First-principles data

Compound; Space group; Case; Method; Result
trigonal Ni2Pd4Cu3In3; P3m1, No. 156; -; WC; mean density of states in a window of roughly ±0.4 eV centred on E_F 0.575 states/eV per atom
trigonal ordered AlP0.5As0.5; P-3m1, No. 164; -; HSE06; mean density of states in a window of roughly ±0.4 eV centred on E_F 0.139 states/eV per atom
monoclinic YSi2; C2/c, No. 15; at the lattice parameters of NpSi2; rMS-RPBEl; mean density of states in a window of roughly ±0.4 eV centred on E_F 0.430 states/eV per atom
orthorhombic Ag3GeS4; Pmn2_1, No. 31; +2% uniaxial deformation along [001]; MS2; mean density of states in a window of roughly ±0.4 eV centred on E_F 0.588 states/eV per atom
NbWS2Se2; P-3m1; -; rVV10; "mean density of states in a window of roughly ±0.4 eV centred on E_F 0.400 states/eV per atom; VRH shear modulus G 28.84 GPa; Young's modulus E in the Hill approximation 73.38 GPa; C11 172.8 GPa; C12 50.99 GPa; C13 11.33 GPa"
monoclinic Cu4In3Bi; C2/m, No. 12; -; HSE06; mean density of states in a window of roughly ±0.4 eV centred on E_F 0.326 states/eV per atom
Pd3TaTeSe7; Pm; -1.2% uniaxial strain along [001]; r2SCAN+SOC; mean density of states in a window of roughly ±0.4 eV centred on E_F 0.403 states/eV per atom
hexagonal TiNb2AlC2; P6_3/mmc, No. 194; -; LDA; mean density of states in a window of roughly ±0.4 eV centred on E_F 0.296 states/eV per atom
monoclinic Ga5AlN4As2; Cm, No. 8; -; LDA; mean density of states in a window of roughly ±0.4 eV centred on E_F 0.097 states/eV per atom
monoclinic Sc2IrNi2Pt; C2/c, No. 15; -; PBEsol; "mean density of states in a window of roughly ±0.4 eV centred on E_F 0.862 states/eV per atom; VRH shear modulus G 79.39 GPa; Young's modulus E in the Hill approximation 209.1 GPa; highest phonon frequency at q = 0 for the cell used in the calculation 333.1 cm-1; energy relative to the C2/m ordering 13.13 meV/atom; Hill-averaged Poisson ratio 0.317"
monoclinic Cu4SiGeTe6; Cm, No. 8; (100) biaxial strain, ε = -2.4%; r2SCAN+SOC; mean density of states in a window of roughly ±0.4 eV centred on E_F 0.199 states/eV per atom
R-phase NiTi; P-3, No. 147; +1% uniaxial deformation along [0001]; PBEsol; "mean density of states in a window of roughly ±0.4 eV centred on E_F 1.175 states/eV per atom; energy relative to the unstrained structure 0.400 meV/atom; tension-positive uniaxial stress 0.964 GPa"
monoclinic RhCu11; C2/m, No. 12; -; optPBE-vdW; mean density of states in a window of roughly ±0.4 eV centred on E_F 0.399 states/eV per atom
trigonal ordered Ti0.8Zr0.2Se2; P-3m1, No. 164; shear strain of +0.75% between the [1-100] and [11-20] directions; TM; mean density of states in a window of roughly ±0.4 eV centred on E_F 0.328 states/eV per atom
tetragonal Ta8Nb2CrMo; I4/mmm, No. 139; -; PBEsol; mean density of states in a window of roughly ±0.4 eV centred on E_F 1.192 states/eV per atom
tetragonal Zr3TiPt4Pd8; I4/mmm, No. 139; -; r2SCAN+SOC; mean density of states in a window of roughly ±0.4 eV centred on E_F 0.506 states/eV per atom